formula & symmetry & method & remark & result \\
\hline
InAl$_4$Sb$_4$P & Cm & PBEsol & - & calculated band gap 0.61 eV \\
RbLiMgS$_2$ & I$\bar{4}$m2 & PBEsol on HSE06 bands with spin–orbit coupling & doubtful: the result may have an error that comes from the set-up or the analysis & electron mobility at 300 K (mean over directions) 86.55 cm²/(V s); electron mobility at 300 K (in the basal plane) 95.62 cm²/(V s); electron mobility at 300 K (along c) 68.41 cm²/(V s) \\
Rb2CuBi & Cmcm & HSE06 & - & calculated smallest direct gap 1.214 eV; hole mass (harmonic mean over directions) 1.608 m_e \\
Na2Ag3F4Br & Cm & PET-MAD-S 1.6 (machine-learned potential) & - & volume 16.3 Å³ per atom \\